Within r²SCAN+rVV10 with HSE06 band edges, the point defect Zr_{Nd} in Na3NdSc2Te6 (C2/m) (growth conditions most conducive to defect formation) is found to have a formation energy with Fermi level in mid gap of -0.17 eV.
Within r²SCAN+rVV10 with HSE06 band edges, the point defect v_{S} in Cd5TeS4 (I-4m2) (defect at 4f (0, 0.5, 0.64), synthesis conditions under which it forms most readily) is found to have a formation energy with Fermi level in mid gap of 1.29 eV.
The point defect Mg_{Nd} in LiTlNd2Mo4O16 (C2/c) (growth conditions most conducive to defect formation) was studied in r²SCAN with HSE06 band edges (remark: further charges may be stable), where its formation energy with Fermi level in mid gap equals 0.88 eV.
The point defect Ca_{Sr} in SrCaSi (Pnma) (growth conditions most conducive to defect formation) was studied in r²SCAN with HSE06 band edges, where its formation energy with Fermi level in mid gap equals 0.06 eV.
Cl on O's site in Sc3GaO6 (R-3) (site 18f at 0.03 0.21 0.4, in the growth that favours it most) was studied in r²SCAN with HSE06 band edges, where its formation energy with Fermi level in mid gap equals 1.77 eV.
The point defect Pm_{Bi} in tetradymite-type Bi2TeSe2 (growth conditions most conducive to defect formation) was studied in r²SCAN+rVV10 with HSE06 band edges, where its formation energy with Fermi level in mid gap equals 0.59 eV.
Within r²SCAN with HSE06 band edges, the point defect Cl_{S} in Cu4Zr7S16 (R3m) (9b site (0.17, 0.83, 0.02), under growth conditions most favorable to the defect) is found to have a formation energy with Fermi level in mid gap of -0.30 eV.
Within r²SCAN with HSE06 band edges, the point defect P_{Si} in silver orthosilicate (P4_2/n) (in equilibrium with the host's decomposition products) (remark: further charges may be stable) is found to have a formation energy with Fermi level in mid gap of 0.55 eV.